Computed values

At the GGA-PBEsol level, the Pt<sub>3</sub>Cu<sub>4</sub> (100) surface in C2/m, monoclinic (film 10.4 angstroms in thickness) shows a density of states within about 0.2 eV of the Fermi energy of 0.649 states/eV per atom.
At the r²SCAN level, a neutral Zr vacancy (next to 2 Ni and 10 Si) in Zr2NiSi3 in Fmmm (24-atom cell) shows a density of states within about 0.4 eV of the Fermi energy of 0.353 states/eV per atom.
According to GGA-PBEsol, the (010) surface of CrMoAs2 in Pmc21 (18.7 Å film) has a vacuum work function of 3.5 eV.
At the HSE level, the Fe<sub>2</sub>AlB<sub>2</sub> (100) surface in P4/mbm, tetragonal (film 8.3 angstroms in thickness) shows a magnetization M of 0.8 μ_B/atom.
At the PET-OMat-S (machine-learned potential) level, Sn substituting for Al in InGa4AlSb6 in Pm (1 in 4) shows a substitution energy of 0.5 eV.
At the r²SCAN0 level, the neutral hydrogen interstitial in Cs<sub>5</sub>F<sub>4</sub>Cl in C2/m, monoclinic (30 atoms/cell) (remark: doubtful: the cell's symmetry or starting geometry may have kept it from a lower structure) shows a computed largest spacing between adjacent energy levels near the Fermi level of 5.938 eV.
According to PET-MAD-S 1.6 (machine-learned potential), CaHOAt in C2/m, monoclinic has a Voigt–Reuss–Hill shear modulus of 10.39 GPa, an E<sub>Hill</sub> of 27.19 GPa, a VRH Poisson's ratio of 0.308, a polycrystalline longitudinal sound velocity of 2.774 km s⁻¹, a transverse sound velocity v<sub>t</sub> of the polycrystalline aggregate of 1.460 km s⁻¹ and an elastic-constant Debye temperature T<sub>D</sub> of 171.6 K.
At the WC level, the HgZnSSe (110) surface in P222<sub>1</sub>, orthorhombic (film 4.1 angstroms in thickness) shows a conduction band minimum below the vacuum level of 3.9 eV.